First-principles data

r2SCAN+rVV10 predicts that I41/amd YSi2(101) on P63mc ZnO(11-20) has a minimum interfacial distance of 1.67 Å and an interfacial dipole energy of -0.886 eV. r2SCAN+rVV10 predicts that Ti2InN(0001) [P63/mmc]/FePt(101) [P4/mmm] has an interfacial work of separation of 4.89 J m⁻², a minimum interfacial distance of 2.46 Å and a V_CPD of 0.101 eV.